First-principles data

Q: What does PBEsol+DMFT give for Fe2Ni7 (P-62m) ((10-10)-plane biaxial strain: -2.4%)?
A: The maximum PM-phase persistent d-shell moment is 2.329 μ_B and the largest unscreened (instantaneous) d-shell local moment is 2.636 μ_B.

Q: What does PBEsol+DMFT give for IrNi6 (R-3m)?
A: The maximum PM-phase persistent d-shell moment is 0.351 μ_B, the largest unscreened (instantaneous) d-shell local moment is 1.050 μ_B and the quasiparticle mass renormalisation is 2.255.